{"formula": "CaMg3Ge8O20", "sg": "Pm", "xc": "r²SCAN", "CaGe2O5–MgGe2O5 mixing energy (Pbam endmembers as reference) [meV atom⁻¹]": 5.238}
{"formula": "Ca3MgGe8O20", "sg": "Pm", "xc": "r²SCAN", "CaGe2O5–MgGe2O5 mixing energy (Pbam endmembers as reference) [meV atom⁻¹]": 4.699}